Calculations on a surface Mo atom (bonded to 2 O and 10 Mo, and to C of the adsorbate; 1.0 Å below the adsorbate-free surface's top heavy atom) beside reacted AlEt3 (split into C4H10Al (on O) and C2H5 (on Mo)) on Mo(110)-(2×1) with 0.5 ML of O in threefold hollow sites (surface coverage 0.89 nm⁻²) with r2SCAN+rVV10 (remark: other products may be lower) yield a shortest bond length Mo-O of 2.04 Å, a longest bond length Mo-O of 2.23 Å, a shortest bond length Mo-Mo of 2.56 Å, a longest bond length Mo-Mo of 3.23 Å and a bond length Mo-C (to the adsorbate) of 2.44 Å.